{"compound": "tungsten silicide", "space_group": "#139", "system": "Beᵢ migration", "method": "RPBE on r2SCAN geometries", "remark": "not checked against measurements", "migration barrier (along [001]) [eV]": 2.63, "upper bound on the migration barrier (in all three dimensions) [eV]": 3.01}
{"compound": "hafnium(III) nitride", "space_group": "#225", "system": "osmium diffusion via vacancies, on N's site, paired with a vacancy of N", "method": "r2SCAN", "remark": "not checked against measurements; activation energies built on it missed their lab check", "migration barrier (in all three dimensions) [eV]": 3.21, "top of the highest hop in which the guest moves (above the lowest guest-vacancy pair) [eV]": 2.20}
{"compound": "ScAl", "space_group": "#221", "system": "molybdenum diffusion via vacancies, starting from Mo on Sc's site and a vacancy of Sc, whose lowest pair has Mo moved to Al's site", "method": "RPBE on r2SCAN geometries", "remark": "not checked against measurements; the whole cell distorts, so it may depend on the cell's size; activation energies built on it missed their lab check", "migration barrier (in all three dimensions) [eV]": 1.80, "top of the highest hop in which the guest moves (above the lowest guest-vacancy pair) [eV]": 1.84}
{"compound": "aluminium", "space_group": "#225", "system": "sodium diffusion via vacancies, on Al's site, paired with a vacancy of Al", "method": "RPBE on r2SCAN geometries", "remark": "not checked against measurements", "migration barrier (in all three dimensions) [eV]": 0.57, "top of the highest hop in which the guest moves (above the lowest guest-vacancy pair) [eV]": 0.19, "solute-vacancy binding energy (positive if they attract) [eV]": 0.08}
{"compound": "tantalum(III) nitride", "space_group": "#189", "system": "copper diffusion via vacancies, on Ta's site, paired with a vacancy of Ta", "method": "RPBE on r2SCAN geometries", "remark": "not checked against measurements; activation energies built on it missed their lab check", "migration barrier (along [001]) [eV]": 3.23, "upper bound on the migration barrier (within the (001) plane) [eV]": 3.69, "upper bound on the migration barrier (in all three dimensions) [eV]": 4.13, "top of the highest hop in which the guest moves (above the lowest guest-vacancy pair) [eV]": 0.60}
{"compound": "Os", "space_group": "P63/mmc", "system": "Fe migration by the vacancy mechanism, on Os's site, paired with a vacancy of Os", "method": "RPBE on r2SCAN geometries", "remark": "not checked against measurements", "migration barrier (within the (001) plane) [eV]": 2.67, "upper bound on the migration barrier (in all three dimensions) [eV]": 2.79, "top of the highest hop in which the guest moves (above the lowest guest-vacancy pair) [eV]": 1.52, "solute-vacancy binding energy (positive if they attract) [eV]": 0.03}
{"compound": "diffusion of the pair of substitutional Ge and a vacancy on Al sites along the Σ5 (210)[001] symmetric tilt grain boundary in L12 Al3Sc", "method": "r2SCAN", "remark": "not checked against measurements", "migration barrier (along [001]) [eV]": 1.26, "migration barrier (along [1-20]) [eV]": 1.26, "migration barrier in the easiest direction minus the bulk's [eV]": 0.04, "migration barrier in the easiest direction minus the bulk's, plus the segregation energy [eV]": -1.22}
{"compound": "diffusion of the interstitial N along the coincidence interface of tetragonal MoSi2(110) with Ta-terminated WC-type TaN(0001)", "system": "matched at 4:9 surface cells, rotated by 0.1°, TaN strained by 2.8% and 2.5%", "method": "RPBE", "remark": "the same calculation in r2SCAN missed its lab check; an idealized interface", "migration barrier (along [-111]) [eV]": 2.17, "migration barrier (in the plane, perpendicular to [-111]) [eV]": 2.37, "migration barrier in the easiest direction minus the bulk's [eV]": 1.30, "migration barrier in the easiest direction minus the bulk's, plus the segregation energy [eV]": -2.67}
{"compound": "IrAl", "space_group": "Pm-3m", "system": "Cd migration by the vacancy mechanism, on Al's site, paired with a vacancy of Al", "method": "optB86b-vdW on r2SCAN geometries", "remark": "not checked against measurements; activation energies built on it missed their lab check", "migration barrier (in all three dimensions) [eV]": 2.14, "top of the highest hop in which the guest moves (above the lowest guest-vacancy pair) [eV]": 2.14}
{"compound": "molybdenum monophosphide", "space_group": "#187", "system": "Auᵢ migration", "method": "PBEsol on r2SCAN geometries", "remark": "not checked against measurements", "migration barrier (within the (001) plane) [eV]": 1.21, "migration barrier (in all three dimensions) [eV]": 2.15, "solution energy at the highest saddle (against bulk Au) [eV]": 8.31, "energy of the true interstitial above the lowest form, where it takes a host atom's site [eV]": 0.42, "migration barrier as a true interstitial, never resting on a host atom's site [eV]": 1.72}
{"compound": "diffusion of the pair of substitutional Ti and a vacancy on Ni sites along the Σ5 (210)[001] symmetric tilt grain boundary in CsCl-type NiAl", "method": "PBEsol", "remark": "not checked against measurements; the defect's lowest form includes an antisite, and might come apart; a path might leave an antisite behind; a lower path may exist", "migration barrier (along [001]) [eV]": 2.17, "migration barrier (along [1-20]) [eV]": 2.94, "migration barrier in the easiest direction minus the bulk's [eV]": -0.57, "migration barrier in the easiest direction minus the bulk's, plus the segregation energy [eV]": -1.88}
{"compound": "iridium monosilicide", "space_group": "#62", "system": "interstitial vanadium diffusion, axes b < a < c", "method": "PBEsol on r2SCAN geometries", "remark": "not checked against measurements", "migration barrier (in all three dimensions) [eV]": 1.63, "solution energy at the highest saddle (against bulk V) [eV]": 3.47}